| Formula | Symmetry | Case | Functional | Remark | Result |
|---|---|---|---|---|---|
| tetragonal CsPbI3 | P4/mbm | - | PET-MAD-S 1.6 (machine-learned potential) | - | elastic-constant Debye temperature T_D 105.9 K |
| hexagonal Fe3InSn2 | P6/mmm | - | SCAN | not the ground state | magnetic moment per atom 1.07 μB per atom |
| LiSiNO | Pmmn | - | MACE-MPA-0 (machine-learned potential) | - | mean atomic volume 8.0 Å^3/atom |
| hexagonal LuNi5 | P6/mmm | - | DFT-PBEsol | - | magnetic moment per atom 0.24 μB per atom |
| PuI3 | - | sheet | HSE12 | - | magnetic moment per atom 1.25 μB per atom |
| cubic Xe | Fm-3m | at 8 GPa | PET-OMat-S+D3(BJ) (machine-learned potential) | - | mean atomic volume 35.6 Å^3/atom |
| rhombohedral NpB2C | R-3m | - | DFT-PBEsol | - | magnetic moment per atom 0.77 μB per atom |
| orthorhombic Ge2H6O2S | Cmcm | -0.75% axial strain in the [010] direction | HSE06+D3 | - | theoretical energy gap 4.22 eV |
| hexagonal Mg3PdGa2Al3 | P-62m | - | PET-MAD-S 1.6 (machine-learned potential) | - | C44 38.13 GPa; Poisson's ratio (Voigt–Reuss–Hill average) 0.314; v_L (polycrystal) 5.094 km s⁻¹; polycrystalline transverse sound velocity 2.650 km s⁻¹; elastic-constant Debye temperature T_D 338.8 K |
| TiMo3As8 | Pm | - | PET-MAD-S 1.6 (machine-learned potential) | - | enthalpy of formation -0.22 eV per atom |
| CoNi4Cu2 | C2/m | - | PBEsol+SOC | - | magnetic moment per atom 0.52 μB per atom |
| orthorhombic RhInCu2 | Pmm2 | - | DFT-HSE06 | - | enthalpy of formation -0.09 eV per atom |